Calculated properties

formula & space group & system & functional & remark & maximum zone-center phonon frequency (no LO-TO splitting) [cm⁻¹] \\
\hline
HfTi2GeC4 & P3m1 & - & r2SCAN & without LO-TO splitting & 728 \\
SrMgZn2F8 & Cmmm & +2.4% biaxial strain in the (001) plane, other dimensions held & r2SCAN & without LO-TO splitting & 470 \\
CaHOBr & P63mc & - & PET-OMAD-S (machine-learned potential) & without LO-TO splitting & 3556 \\
HfTeCl2 & R3m & - & r2SCAN & without LO-TO splitting & 335 \\
Mn3Pt2 & P4/mmm & -2% [100] uniaxial strain & r2SCAN & not the ground state; doubtful; without LO-TO splitting & 262 \\
Tl4AsBi3 & P-43m & - & r2SCAN & without LO-TO splitting & 154 \\
MgBeGeSiAs4 & I-4 & cell parameters taken from MnBeGeSiAs4 & r2SCAN & without LO-TO splitting & 487 \\
Fe2Ni2Ga & R-3m & cell parameters taken from Fe2Ni2Al & SevenNet-0 (machine-learned potential) & without LO-TO splitting & 238 \\